First-principles data

3C-silicon carbide in F4̄3m, Alᵢ center; the study of a defect (r2SCAN, against HSE06's band edges); defect's formation energy in mid-gap, under the growth that favours it: 4.38 eV; interstitial's formation energy in mid-gap, from its element: 4.38 eV
tetragonal ordered AlSb₀.₅As₀.₅ in I4̄2d, Tl_Al center; the study of a defect (r2SCAN+rVV10, against HSE06's band edges); defect's formation energy in mid-gap, under the growth that favours it: 0.74 eV
beta-gallium(III) oxide, N_O center; the study of a defect (r2SCAN, against HSE06's band edges); defect's formation energy in mid-gap, under the growth that favours it: 1.99 eV
tetragonal AgCd₂AlTe₄ in I4̄2m, Cu_Cd center; the study of a defect (r2SCAN+rVV10, against HSE06's band edges, with one trapped carrier's self-interaction removed); defect's formation energy in mid-gap, under the growth that favours it: 0.06 eV